GGA-PBEsol gives Fe4Co8InGa3 in Pm-3m a computed band gap of 0.00 eV.

HSE gives the (010) surface of Ga4NP2As in Cm (9.3 Å film) a computed band gap of 1.85 eV.

HSEsol predicts that a sheet of Sc2BiSbTe6 in Pm (1 layer) has a computed band gap of 1.54 eV.

MS1 gives an InSb-IV(110) slab in Cmcm (thickness t = 8.7 Å) a computed band gap of 0.00 eV. As measured, bulk InSb (sphalerite, F-43m) has a band gap of 0.18 eV (at Γ).